DFT results

AlGaAs2O8 in I-4m2, No. 119 / LDA (remark: doubtful: it includes the strain energy of another functional's geometry) / ΔH_mix relative to GaAsO4 (I41/amd) and AlAsO4 (I41/amd) 1.360 meV atom⁻¹